DFT results

formula; space group; system; lab value; method; remark; VBM depth below vacuum [eV]
CdZn4Se5; I-4m2; (100) surface, 6.1 Å film; -; DFT (PBEsol); -; 5.53
stibnite Sb2S3; -; atomically thin sheet, 3 layers; -; HSE06@PBE; -; 5.80
BiSbS3; -; sheet; -; PBE+D3(BJ); doubtful; 5.69
4H-SnS2; P63mc; sheet, 3 layers; SnS2 (P-3m1): ionisation energy 6.44 eV (single crystal, 300 K, slight surface contamination, possible band bending, XPS); PBE+D3; -; 6.66
Ga2AlN3; P3m1, no. 156; (11-20) surface, 6.4 Å film; -; HSE06 hybrid DFT; -; 6.54
Ca2OsH6; Fm-3m, no. 225; (111) surface, 12.4 Å film; -; r2SCAN meta-GGA; -; 3.92
HfO2; Pbca, no. 61; (001) surface, 15.1 Å film; -; DFT (PBEsol); -; 7.24
LiAgTe; F-43m, no. 216; (110) surface, 4.6 Å film; -; DFT (PBE); -; 4.32
In5PAs4; R3m; (11-20) surface, 6.4 Å film; -; r2SCAN meta-GGA; -; 5.19
HfGeO4; Cmmm; (100) surface, 13.2 Å film; -; HSE06@PBE; -; 9.15
4H-ZnS; P6_3mc, no. 186; (10-10) surface, 13.3 Å film; ZnS (phase not stated): ionisation energy 7.5 eV; r2SCAN meta-GGA; -; 6.07
NaCuCl2; P3m1, no. 156; (11-20) surface, 8.1 Å film; -; PBE+D2; -; 4.59
LiAlS2; R3m, no. 160; (11-20) surface, 7.5 Å film; -; DFT (PBEsol); -; 6.11
InAlN2; Pna2_1, no. 33; (100) surface, 8.6 Å film; -; r2SCAN meta-GGA; -; 5.42
Ga3AlN3P; Cm, no. 8; (010) surface, 6.7 Å film; -; HSE06 hybrid DFT; -; 5.94
MgTiO3; C2/m, no. 12; (100) surface, 19.0 Å film; -; PBE+U; -; 7.32